First-principles data

## MgTaRuRh in F-43m
DFT (r2SCAN) results
position of the reflectivity dip: 550 nm
reflectance at the local minimum of the reflection spectrum: 46 %

## Ca2Ni3AlGe4 (calcium nickel aluminum germanide) in P-4m2
DFT (r2SCAN) results
position of the reflectivity dip: 490 nm
reflectance at the local minimum of the reflection spectrum: 31 %

## Ba2PdZn3Ge4 (barium palladium zinc germanide) in P-4m2
DFT (r2SCAN) results
position of the reflectivity dip: 660 nm
reflectance at the local minimum of the reflection spectrum: 45 %

## Y-Ru-Pd compound Y4Ru3Pd in P4/mmm
DFT (r2SCAN) results
position of the reflectivity dip: 390 nm
reflectance at the local minimum of the reflection spectrum: 38 %